{"formula": "cubic Pt(111) deposited on monoclinic La₂SiO₅(010), coincidence cell 2", "xc": "r²SCAN+rVV10 with HSE06 band edges", "remark": "this method failed a lab check: a barrier's change between two metals on one substrate", "electron barrier [eV]": 4.06, "hole barrier [eV]": 2.18}
{"formula": "tetragonal CdAs₂(100)/monoclinic Y₂SiO₅(11-1) heterojunction", "xc": "r²SCAN+rVV10 with HSE06 band edges", "valence offset (film less substrate) [eV]": 3.37, "conduction offset (film less substrate) [eV]": -2.28}